Computed values

Crystal & Space group & System & Theory & Remark & Result \\
\hline
O vacancy near the amorphous Al$_2$O$_3$/β-Ga$_2$O$_3$($\bar{2}$01) interface & - & 6.0 Å into the β-Ga2O3 from interface 2, at a site bonded to 4 Ga, Fermi level at the VBM of β-Ga2O3, against O2 molecules & HISS & one site in one model; not checked against measurements & defect formation energy in charge state +2 -3.05 eV; defect formation energy in charge state +1 1.82 eV; defect formation energy in charge state 0 5.32 eV \\
gaseous SnHBr3 & - & name: tribromohydridotin & binary-encounter-Bethe (BEB) theory on Hartree-Fock orbitals with an ωB97M-V threshold & not checked against measurements & electron-impact total ionization cross section (TICS) at 100 eV 14.1 Å²; electron-impact total ionization cross section (TICS) at 200 eV 10.5 Å²; electron-impact total ionization cross section (TICS) at 500 eV 5.83 Å²; electron-impact total ionization cross section (TICS) at 1000 eV 3.45 Å² \\
amorphous SiO2 with one OH group to six Si (modelled as Si36O75H6) & - & reaction Si-O + NH3 → Si-NH2 + H-O of one molecule with one Si-O bond, at the bond with the lowest transition state found & PBE0-D3(BJ) on r2SCAN+rVV10 geometries & barely checked against measurements; the glass is a bond-switching model; probably about 0.2 eV too low, to judge by coupled cluster on molecules & energy barrier relative to the most stable pre-reaction complex at the bond 0.78 eV \\
isolated neutral Ni–Ga atom pair & - & stationary Ga atom bombarded by Ni at the stated lab energy, classical treatment, repulsive wall only, lowest state found & scalar-relativistic r2SCAN & not checked against measurements & −(1/N)(dE/dx)_n at E = 184 eV 322 eV Å²; −(1/N)(dE/dx)_n at E = 553 eV 611 eV Å²; −(1/N)(dE/dx)_n at E = 1842 eV 1080 eV Å²; −(1/N)(dE/dx)_n at E = 5525 eV 1650 eV Å² \\
methylated amorphous SiO2 (a model of SiOCH), with 2.8 Si-CH3 and 1.4 OH per nm² & - & reaction O-H* + acetone → O-(acetone·H)*, 1.45 nm² cell, gas at 10 Pa & transition-state theory on rev-vdW-DF2//r2SCAN+rVV10 & this method missed its lab check on sticking probabilities; one patch of a glass that a learned potential made; the slab may have a lower form & E$_a$(from adsorbed state, 250 °C) in the Arrhenius rate law 1.71 eV; log10 of the rate constant from the adsorbed state in s⁻¹ at 250 °C -4.4; log10 of the reverse rate constant in s⁻¹ at 250 °C 2.0; log10 of the forward rate per site in s⁻¹ at 250 °C, ignoring the reverse reaction -10.2 \\
α-GeTe & R3m & Sc on Ge's site & DFT-HSE06 & - & d$_{min}$(Sc–Te), q = +1 2.92 Å; scandium displacement from the lattice site in the +1 charge state 0.35 Å \\
elementary step Al(CH$_2$CHCH$_2$)(CH$_3$)* → Al(CH$_3$)* + CH$_2$CHCH$_2$* on CoAl(110) with mixed Al/Co termination & - & - & optB88-vdW//rev-vdW-DF2 & this method puts whole depositions too far uphill & reaction energy for separately adsorbed reactants and products -0.24 eV \\
NH3 adsorbed on bare zinc-blende ZnS(110) & - & coverage 0.82 per nm², intact & HSE06-D3//r2SCAN+rVV10 & the same calculation in r2SCAN+rVV10 missed its lab check & E$_{ads}$ (negative for stable adsorption) -1.29 eV \\
amorphous Ga-Zn oxide (Ga:Zn = 1:5) & - & Zn atom (bonded to 4 O at 1.95 to 2.06 Å), defect-free, quenched sample 1 & LAK on r2SCAN geometries & such values missed their lab check; a learned potential made the glass & ⁶⁷Zn quadrupolar coupling constant C_Q 15.9 MHz \\
layered Al-doped Pca2₁ HfO$_2$, Al on 6.25% of cation sites filling adjacent cation planes ⊥ b in turn, with compensating vacancies on 1.56% of O sites & - & unstressed Hf$_{30}$Al$_2$O$_{63}$ supercell, single-domain, long axis labelled 1, positive 3 along the polarization relative to the fluorite parent phase & DFT-HSE06 & not checked against measurements & elastic stiffness C$_{44}$ 86 GPa; elastic stiffness C$_{55}$ 58 GPa; elastic stiffness C$_{66}$ 108 GPa \\
interstitial hydrogen close to the interface between pseudomorphic Al$_{0.25}$Ga$_{0.75}$As and GaAs(001) & - & 5.6 Å into the Al0.25Ga0.75As from interface 1, bonded to 1 As + 1 Ga at charge +1, bonded to 1 Al at charge -1 & TASK & one site in one model; a metastable level in HSE06; the same calculation in HSE06 missed its lab check & ε(+1/0) − E$_{VBM}$, GaAs 1.15 eV; ε(0/-1) − E$_{VBM}$, GaAs 0.11 eV \\
Si(100)-2×1:H, with a single H on every dimer atom & - & reaction Si-H* + SiH3Me → Si-SiH2Me* + H2 (SiH3Me = methylsilane), supercell area 1.18 nm², p$_{gas}$ = 10 Pa & transition-state theory on optB88-vdW//r2SCAN+rVV10 & r2SCAN+rVV10 missed its lab check on sticking probabilities; with estimated vibrations & log10 of the rate constant from the adsorbed state in s⁻¹ at 250 °C -9.4 \\
non-crystalline Si$_3$N$_4$ with 4.3 surface NH$_2$ and 4.3 surface NH per square nanometer & - & reaction [C2HN3]H* + RuO4 → [C2HN3]ORuO2(OH)* at a full inhibitor layer of 1,2,4-triazole (bound by triazole + NH2* → C2H2N3* + NH3; 3.4 per nm²), simulation cell cross-section 1.16 nm² & r2SCAN+rVV10 & one patch of a glass that a learned potential made; the slab has a lower form & Bader charge of the reacting C atom at the transition state 1.00 e; Bader charge of the reacting H atom at the transition state 0.27 e \\
CuAu-I ordered InGaAs2 & P-4m2 & vacancy of In, an ordered alloy, in its lowest form at each charge & HSEsol & not checked against measurements & relaxation volume in charge state -1 with the Fermi level at the valence band maximum -28.5 Å³; relaxation volume at charge -1, Fermi level at the bottom of the conduction band -43.8 Å³; strain derivative of the defect formation energy, dE_f/dε, for biaxial tension in the (001) plane, q = -1, E$_F$ at the VBM 276 meV/%; strain derivative of the defect formation energy, dE_f/dε, for uniaxial tensile stress along [100] (tetragonal cell axes), q = -1, E$_F$ at the VBM 135 meV/% \\
pristine Ir(111) & - & C atom (in C5H5; bonded to H and 2 C, and to Ir of the surface; C-C 1.49 Å, C-surface Ir 2.11 Å) of the adsorbed product of the step RuCp2 → Ru(C5H5)* + C5H5*, adsorbate coverage of 0.98 per nm² & r2SCAN on r2SCAN+rVV10 geometries & the product may have lower forms & net Bader charge of the carbon atom in the ground state -0.06 e; C Bader charge (core-hole state, incl. hole charge) -1.07 e; change in adsorbate Bader electron population from the ground state to the core-hole state (overestimates electron transfer) 0.91 \\
short-circuited Mo(110)/Hf$_{0.5}$Zr$_{0.5}$O$_2$(001)/Mo(110) capacitor with a polar Pca2_1 film & - & 8 cation planes thick, ordered alloy, bcc Mo strained to fit the film, abrupt single-domain model, polarization counted from cubic fluorite, with 1/2 N added for each outermost cation at its top interface, polarized toward the top interface, planes counted from the interface that the polarization points away from & r2SCAN+rVV10 & not checked against measurements & DOS at the Fermi level in cation layer 7 0.0060 per eV per cation; DOS at the Fermi level in cation layer 8 0.10 per eV per cation \\
gaseous SbFBr2 & - & name: dibromofluoroantimony & ωB97X-D3(BJ) & - & antimony–fluorine distance 1.902 Å; Sb–Br distance (center to ligand) 2.462 Å; angle between two Sb–Br bonds 98 °; Br-Sb-F bond angle 96 ° \\
Ru in place of one Ta atom 4.2 Å below the Si-terminated TaSi2(10-12) surface & - & - & rev-vdW-DF2 & - & height h of Ru above the top atoms of the bare surface -4.19 Å; shift of Ru from its lattice site 0.06 Å; Ru–Si nearest-neighbour distance 2.55 Å; Bader charge on Ru -0.57 e; maximum host-atom displacement 0.08 Å \\
amorphous In-Ga oxide (In:Ga = 3:1) & - & O atom (bonded to 2 In and 1 Ga; 3.47 Å from the defect) at interstitial H (charge -1; as H on metal; nearest metals In at 1.8 Å, In at 2.0 Å, Ga at 2.8 Å, In at 3.0 Å and Ga at 3.7 Å) & DFT-r2SCAN & not checked against measurements; a learned potential made the glass; usually not the lowest form at this charge; without the cell's charged background, about 0.2 eV higher per unit of positive charge; with the core hole its sign may differ & O 1s binding energy shift in the initial-state approximation, relative to the O mean in the pristine film -0.18 eV; O 1s binding energy shift without final-state effects, relative to the same atom in the absence of the defect -0.11 eV \\
the aqueous cleavage of the Si-Si bond of Si(OH)-Si under the dimer of a nine-atom cage cut from Si(100) and capped with H (a cluster model of silicon) by OH⁻ & - & 3 further explicit waters, etchant at 1 mol/L, associative path & ωB97M-V/C-PCM//B3LYP-D4 & this method missed its lab check; the change with temperature is unreliable & log10 of the pseudo-first-order Eyring rate constant per bond in s⁻¹ at 80 °C and 1 mol/L etchant 4.8 \\
SiBr$_2$N(CH$_3$)$_2$ on Si-terminated Mo$_3$Si(110) & - & - & rev-vdW-DF2 & - & length of the longest Si-Br bond within the adsorbed species 2.39 Å \\
cleavage of the Si–O bond in SiH$_3$-OH by aqueous H$_3$PO$_4$ & - & 3 added explicit waters, c(etchant) = 1 mol/L, along the associative path & ωB97M-V/C-PCM//B3LYP-D4 & this method missed its lab check; no saddle was found, so a constrained structure stands in for it & Gibbs free energy change ΔG on going from the separated reactants to the second TS (Si–O scission) at 25 °C 28.2 kJ mol⁻¹ \\
the reaction NbCl5(g) + 11/2 SiHCl3(g) + H2(g) → NbSi2(s) + 7/2 SiCl4(g) + 15/2 HCl(g) & - & - & optB88-vdW//rev-vdW-DF2 & this method missed its lab check, putting depositions too far uphill & reaction energy from total electronic energies 4.58 eV; Gibbs free energy change at 200 °C for gaseous reactants and products each at 1 bar 2.66 eV; Gibbs free energy change at 300 °C for gaseous reactants and products each at 1 bar 2.28 eV; Gibbs free energy change at 400 °C for gaseous reactants and products each at 1 bar 1.91 eV \\
gas-phase reaction SiH → Si + H & - & - & a collision-limit estimate on r2SCAN-D4//PBE0-D3(BJ) & not checked against measurements & log10(k∞,max/s⁻¹) at 200 °C -17.4; log10(k∞,max/s⁻¹) at 300 °C -11.7; log10(k∞,max/s⁻¹) at 400 °C -7.7 \\